Computed values

Formula & Case & Functional & Remark & Core-level Ir 4f7/2 binding energy (from the Fermi level, calibrated to one measured line) [eV] & Core-level Ir 4f7/2 binding-energy shift (relative to the substrate's own line) [eV] & Initial-state part of the Ir 4f7/2 shift (relative to the substrate's own line) [eV] & Final-state (screening) part of the Ir 4f7/2 shift (relative to the substrate's own line) [eV] \\
\hline
Ir(111) with a quarter monolayer of O adsorbed at fcc hollows in a (2×2) pattern & surface Ir atom (bonded to 9 Ir, and to N of the adsorbate; 1.2 Å below the adsorbate-free surface's top heavy atom) beside intact adsorbed MeNH2, coverage = 0.98/nm2 & r2SCAN ΔSCF on r2SCAN+rVV10 geometries & its lab check passed, but had no case like this & 60.55 & -0.26 & -0.38 & 0.12 \\